Simulation summary

Si(110), with one H on each top Si atom, etch step (*Si)(*SiH)2SiH + HF(g) + H2O(g) → (*Si)(*SiH)2SiF + H2(g) + H2O(g) (HF replacing H, with H2O as the proton's relay), 1.25 nm² cell
functional: transition-state theory on rev-vdW-DF2//r2SCAN+rVV10
remark: r2SCAN+rVV10 missed its lab check on barriers
log10 of the rate constant of crossing the barrier in s⁻¹ (from the adsorbed state, 25 °C): -8.1
log10 of the rate constant of crossing the barrier in s⁻¹ (from the adsorbed state, 250 °C): -0.4
log10 of the rate constant of crossing the barrier in s⁻¹ (from the adsorbed state, 600 °C): 3.6

low-cristobalite SiO₂(101) carrying 4.9 single silanol (≡Si–OH) sites per nm², etch step (*O)3SiF + H2O(g) + H2O(g) → (*O)2SiF(OH) + *OH + H2O(g) (H2O breaking the Si-O back bond, with a second H2O as the proton's relay), supercell cross-section 1.63 nm²
functional: transition-state theory on r2SCAN+rVV10
remark: this method missed its lab check on barriers; the products lie above the transition state
log10 of the rate constant of crossing the barrier in s⁻¹ (from the adsorbed state, 25 °C): -10.7
log10 of the rate constant of crossing the barrier in s⁻¹ (from the adsorbed state, 250 °C): -1.5
log10 of the rate constant of crossing the barrier in s⁻¹ (from the adsorbed state, 600 °C): 3.3